Simulation summary

With r2SCAN+U, we obtain for NaTlNiF6 (space group P-31c, trigonal) a saturation magnetization of 0.19 T.
With r²SCAN, we obtain for ZrMnSn (space group P63/mmc, hexagonal) a saturation magnetization of 0.68 T and a degree of spin polarisation at the Fermi energy of -7 %.
With r²SCAN, we obtain for Ba4ZnGa3 (space group Pmm2, orthorhombic) a saturation magnetization of 0.036 T and a degree of spin polarisation at the Fermi energy of -7 %.
Calculations on Ti5WCo4 (space group P4/mmm) with r²SCAN yield a saturation magnetization of 0.25 T and a degree of spin polarisation at the Fermi energy of 40 %.
With r²SCAN, we obtain for Ba3Sc2ZrO9 (space group P-3m1, trigonal) a saturation magnetization of 0.11 T and a degree of spin polarisation at the Fermi energy of -100 %.
Calculations on MgMnRhPt (space group F-43m, cubic) with r²SCAN yield a saturation magnetization of 0.91 T and a degree of spin polarisation at the Fermi energy of -4 %.
Calculations on CaZrV2O7 (space group C2) with r2SCAN+U yield a saturation magnetization of 0.15 T.
With r²SCAN, we obtain for SrLaIrO6 (space group P-31c, trigonal) a saturation magnetization of 0.17 T and a degree of spin polarisation at the Fermi energy of 100 %.